Formula & Space group & System & Theory & Remark & Result \\
\hline
bare Rh(111) slab & - & surface Rh atom (bonded to 9 Rh, and to C and Al of the adsorbate; 0.2 Å above the adsorbate-free surface's top heavy atom) beside intact adsorbed AlMe2Cl, adsorbate coverage of 1.01 per nm² & PBEsol ΔSCF on r2SCAN+rVV10 geometries & its lab check passed, but had no case like this; partly dissociated, with a bond stretched by over 18%; at best metastable, as a reacted form is lower & Rh 3d5/2 binding energy (referenced to the Fermi level, calibrated to one measured line) 307.12 eV; Rh 3d5/2 binding energy shift relative to the substrate peak -0.09 eV \\
tetragonal IrO$_{2}$ & P4$_{2}$/mnm & substitutional Cu on the Ir site (Cu$_{Ir}$) & r²SCAN & not checked against measurements; a structure wasn't relaxed in its final electronic state & defect formation energy of dissolved Cu, chemical potentials fixed by bulk Cu and bulk Ir 0.99 eV \\
cubic Ni & Fm-3m & Ag impurity on the (111) surface, stepped (557) surface, unreconstructed, close-packed {100}-faceted steps, 12.0 Å terraces, atomic Ag adsorbed at fcc terrace sites 7.3 Å apart parallel to the step & RPBE on rescaled PBEsol geometries & - & local magnetic moment on Ag 0.0 μ_B \\
gas-phase dissociation SiMe2(NCO) → SiMe2 + NCO & - & - & ωB97M-V//ωB97X-D3(BJ) & not checked against measurements & bond dissociation energy at 0 K 3.94 eV \\
gaseous CFCl2I & - & name: dichlorofluoroiodomethane & binary-encounter-Bethe (BEB) theory on Hartree-Fock orbitals with an ωB97M-V threshold & not checked against measurements & σ$_{ion}$ (total, electron impact, 10 eV) 0.00469 Å²; σ$_{ion}$ (total, electron impact, 12 eV) 0.587 Å²; σ$_{ion}$ (total, electron impact, 15 eV) 2.14 Å²; σ$_{ion}$ (total, electron impact, 20 eV) 5.03 Å²; σ$_{ion}$ (total, electron impact, 30 eV) 9.05 Å²; σ$_{ion}$ (total, electron impact, 50 eV) 12.3 Å² \\
TiO$_{2}$ glass & - & reaction Ti-O + NH3 → Ti-NH2 + H-O of one molecule with one Ti-O bond, single site picked for low TS energy, d(Ti–O) = 1.78 Å, attacked Ti coordination 5 O, leaving O coordination 2 Ti, ∠Ti–O–Ti = 131°, results for the product & r2SCAN+rVV10 & a learned potential made the glass; other bonds change too; the attacked bond doesn't fully break & distance between the attacked Ti and the leaving O 1.97 Å; Ti–N_mol distance at the attacked Ti 2.02 Å; distance of the transferred hydrogen atom from the molecule's nitrogen atom 3.55 Å; distance between the leaving-group oxygen and the transferring hydrogen 1.00 Å \\
Si(100)-(2×1), with one H on each dimer atom & - & O atom (in C3H9HfO3; bonded to C and Hf; one of 3 alike) of the adsorbed product of the step Si-H* + Hf(OMe)4 → Si-Hf(OMe)3* + MeOH, coverage 0.85 per nm² & r2SCAN on r2SCAN+rVV10 geometries & the product may have lower forms & Bader charge on O in the ground state -1.24 e; O Bader charge (core-hole state, incl. hole charge) -0.71 e; gain in QTAIM electron population of the adsorbate due to the core hole (exaggerates the charge transfer) 0.25; range (max − min) of O 1s shifts over like atoms in the initial-state approximation 0.08 eV \\
two-atom system of uncharged Ni and Sr in free space & - & state: lowest found, energy reference: free atoms & scalar-relativistic CCSD(T) & not checked against measurements & energy relative to the separated atoms at R = 0.8 Å 301.1 eV; energy relative to the separated atoms at R = 0.9 Å 174.5 eV; energy relative to the separated atoms at R = 1 Å 104.7 eV; energy relative to the separated atoms at R = 1.1 Å 64.05 eV; energy relative to the separated atoms at R = 1.2 Å 39.23 eV; energy relative to the separated atoms at R = 1.3 Å 23.70 eV \\
the aqueous cleavage of the Si-Si bond of SiH2(OH)-Si(SiH3)3 (a cluster model of silicon) by water & - & 3 further explicit waters, in pure water, direct path with no adduct & ωB97M-V/SMD//B3LYP-D4 & this method missed its lab check & electronic energy of the reactant complex relative to the isolated reactants -36.0 kJ/mol; electronic energy of the first transition state relative to the separated reactants (Si-O forms, Si-Si breaks and H transfer) 42.6 kJ/mol; ΔE$_{elec}$ of the intermediate (bond ruptured, new substituent on the central atom) relative to infinitely separated reactants -4.3 kJ/mol; ΔE$_{elec}$ of the H-transfer transition state TS2 vs. separated reactants 3.4 kJ/mol; ΔE$_{elec}$ of the product complex vs. separated reactants -117.5 kJ/mol \\
WO2Cl2 + H2 → W(OH)2Cl2 (addition, gas phase) & - & - & PW6B95-D3(BJ)//ωB97X-D3(BJ) & not checked against measurements; strong spin-orbit coupling is left out & heat of reaction ΔH at 298 K 107.5 kJ/mol \\
Cu(111) (clean surface) & - & reaction thiophene → C4H3S* + H* (by C-H scission), 0.88 nm² periodic slab model & r2SCAN+rVV10 & - & net Bader charge of the reacting C atom at the TS -0.43 e; net Bader charge of the reacting H atom at the TS -0.04 e \\
hydrogenated amorphous silicon carbonitride (SiCN:H) with 39% H (modelled as Si36N22C28H54) & - & reaction Si-C + NH3 → Si-NH2 + H-C of one molecule with one Si-C bond, at one 1.85 Å bond picked as typical, with the attacked Si bonded to 1 H, 1 N and 2 C, and the leaving C to 1 H and 3 Si at angles of 106°, 110° and 116° to the bond & r2SCAN+rVV10 & this method missed its lab check on reaction energies; the glass is a bond-switching model & energy of reaction from the separated gas molecule and glass, negative when energetically favored 1.09 eV \\